DFT results

Compound & Space group & Theory & Result \\
\hline
Au$_{6}$YZr & Pmm2, orthorhombic & DFT (r2SCAN) & unscreened Drude ħω_p 4.06 eV; minimum unscreened plasma energy over polarizations 3.62 eV; position of the lowest plasmon resonance 11.78 eV; −ε′/ε″ (633 nm) 0.00; absorptance averaged over the solar spectrum in the opaque limit 41 %; luminous transmittance T$_{lum}$ for a 10 nm thin film 30 % \\
AuInTe$_{3}$Zr & P2$_{1}$/m, monoclinic & r2SCAN+rVV10 & electron occupation of the 5d subshell per gold atom 9.6; gold 5d band centre (filled states only, valence band top at zero) -5.05 eV; electron occupation of the 5s subshell per indium atom 1.8; indium 5s band centre (filled states only, valence band top at zero) -4.07 eV; electron occupation of the 5p subshell per indium atom 1.2; electron occupation of the 4d subshell per zirconium atom 2.9 \\
ScSe$_{3}$Y & C2, monoclinic & r2SCAN+rVV10 & bulk elastic modulus 51 GPa \\
ordered Cu$_{3}$Ge$_{0.75}$Si$_{0.25}$ & P4/mmm, tetragonal & DFT (r2SCAN) & N_3d(E$_{F}$) of Cu in states/(eV·Cu atom) 0.12; N_4s(E$_{F}$) of Ge in states/(eV·Ge atom) 0.11; N_4p(E$_{F}$) of Ge in states/(eV·Ge atom) 0.51; N_3p(E$_{F}$) of Si in states/(eV·Si atom) 0.51 \\
O$_{4}$RbSTl & Cmcm, orthorhombic & hybrid DFT (HSE06) & theoretical smallest direct gap 4.70 eV; theoretical E$_{gap}$ with SO coupling 4.41 eV; theoretical direct gap E$_{g}$,dir with spin-orbit coupling included 4.41 eV \\
F$_{8}$Na$_{2}$PbRb & P2/m, monoclinic & DFT (r2SCAN) & E$_{hull}$ 24 meV/atom; cohesive energy 3.49 eV/atom; ρ 4.04 g/cm³; formation energy with SOC -2.402 eV/atom \\
LiAgPuBr6 & P-31c & r2SCAN+U & net magnetization 0.18 T \\
K4P4O8N4H4·4H2O & P21/c & r2SCAN+SOC & r2SCAN band gap with spin-orbit coupling 4.98 eV \\
VPd4Pt & P2/m & DFT (r2SCAN) & unsigned on-site spin magnetic moment (V, w/ SOC) 1.62 μB \\
Al$_{3}$BaCa$_{2}$Ga$_{2}$ & P6$_{3}$/mmc, hexagonal & DFT (r2SCAN) & electron occupation of the 5p subshell per barium atom 5.9; centre of gravity of the occupied Ba 5p states with respect to the Fermi energy -14.19 eV; electron occupation of the 4s subshell per gallium atom 1.4; centre of gravity of the occupied Ga 4s states with respect to the Fermi energy -5.86 eV; electron occupation of the 4p subshell per gallium atom 2.9; centre of gravity of the occupied Ga 4p states with respect to the Fermi energy -2.05 eV \\
C$_{21}$H$_{28}$Cl$_{6}$O$_{3}$ & P1, triclinic & r2SCAN+rVV10 & mean atoms-in-molecules (AIM) basin volume for C 8.2 Å3; mean atoms-in-molecules (AIM) basin volume for H 6.0 Å3; mean atoms-in-molecules (AIM) basin volume for O 14.7 Å3; mean atoms-in-molecules (AIM) basin volume for Cl 29.4 Å3 \\
iron titanium trioxide (FeTiO$_{3}$) & P1, triclinic & r2SCAN+U & valence-band hole effective mass at an angle of 30° to the reciprocal axis a* 13 m_e; hole effective mass at 17 degrees from the direction perpendicular to the ab plane 32 m_e \\
MnRb$_{2}$S$_{4}$Sn & I$\bar{4}$, tetragonal & r2SCAN+SOC & anisotropy constant K -0.055 MJ/m³; E$_{MCA}$ -0.078 meV per magnetic atom \\
MnSiY & P4/nmm, tetragonal & DFT (r2SCAN) & ⟨ε$_{2}$^inter⟩ (800–2500 nm) 23 \\
Cl$_{6}$KNaTe & P312, trigonal & r2SCAN+rVV10 & V/N 30.0 A^3/atom \\
MnPt$_{2}$Rh & P4/mmm, tetragonal & DFT (r2SCAN) & N_3d(E$_{F}$) of Mn in states/(eV·Mn atom) 0.28; N_4d(E$_{F}$) of Rh in states/(eV·Rh atom) 1.07; N_5d(E$_{F}$) of Pt in states/(eV·Pt atom) 0.62 \\